## Ta3W3Mo2 (Immm), -2.4% axial strain in the [001] direction
r2SCAN results
lattice constant a: 3.222 Å
lattice constant b: 4.605 Å
lattice constant c: 17.66 Å
density: 16.30 g/cm³
mean distance to the nearest neighbour: 2.703 Å
shortest distance from Ta to its first shell of neighbours: 2.739 Å

## TiTa2W5 (Pm)
r2SCAN results
lattice constant a: 5.502 Å
lattice constant b: 4.531 Å
lattice constant c: 5.542 Å
density: 16.91 g/cm³
mean distance to the nearest neighbour: 2.743 Å
β of the conventional cell: 109.2 °

## Te2SeSO8 (Cm)
r2SCAN results
lattice constant a: 13.03 Å
lattice constant b: 6.660 Å
lattice constant c: 4.434 Å
density: 4.491 g/cm³
mean distance to the nearest neighbour: 1.718 Å
β of the conventional cell: 108.2 °

## Fe2Co4Si3Ge (Pmm2), +2% axial strain in the [001] direction
PBEsol results
lattice constant a: 3.705 Å
lattice constant b: 4.811 Å
lattice constant c: 6.637 Å
density: 7.078 g/cm³
mean distance to the nearest neighbour: 2.351 Å
shortest distance from Si to its first shell of neighbours: 2.299 Å

## Pb5SnSe4Te2 (Pm)
PBEsol results
lattice constant a: 7.208 Å
lattice constant b: 3.953 Å
lattice constant c: 12.53 Å
density: 8.025 g/cm³
mean distance to the nearest neighbour: 3.062 Å
β of the conventional cell: 90.06 °

## RuIr2Co2 (P-3m1), spins parallel
PBEsol results
lattice constant a: 2.650 Å
lattice constant c: 10.42 Å
density: 15.81 g/cm³
mean distance to the nearest neighbour: 2.527 Å

## C3Cl3N3 (C2/c), external pressure of 2 GPa
HSE06+D3 results
lattice constant a: 12.63 Å
lattice constant b: 7.227 Å
lattice constant c: 7.176 Å
density: 2.169 g/cm³
mean distance to the nearest neighbour: 1.444 Å
shortest distance from N to its first shell of neighbours: 1.322 Å

## Fe3Co3Pd2 (P4mm), external pressure of 12 GPa
PBEsol results
lattice constant a: 2.727 Å
lattice constant c: 12.19 Å
density: 10.20 g/cm³
mean distance to the nearest neighbour: 2.410 Å
shortest distance from Fe to its first shell of neighbours: 2.331 Å
longest distance from Fe to its first shell of neighbours: 2.804 Å

## BaMgZnGa2 (I-4m2)
r2SCAN results
lattice constant a: 4.580 Å
lattice constant c: 11.29 Å
density: 5.137 g/cm³
mean distance to the nearest neighbour: 2.846 Å

## Ta3NbFe4Co4Ga4 (P-43m)
PBEsol results
lattice constant a: 5.860 Å
density: 11.34 g/cm³
mean distance to the nearest neighbour: 2.535 Å
shortest distance from Ta to its first shell of neighbours: 2.536 Å
longest distance from Ta to its first shell of neighbours: 2.538 Å

## C8H7NO2 (P21)
r2SCAN+D3(BJ) results
remark: doubtful: two programs disagree under rVV10
lattice constant a: 4.198 Å

## Cd5BeS3Te3 (Cm), ε_biax = -3.6% in the (001) plane
r2SCAN results
lattice constant a: 15.50 Å
lattice constant b: 4.146 Å
lattice constant c: 10.34 Å
density: 5.418 g/cm³
mean distance to the nearest neighbour: 2.472 Å
shortest distance from S to its first shell of neighbours: 2.113 Å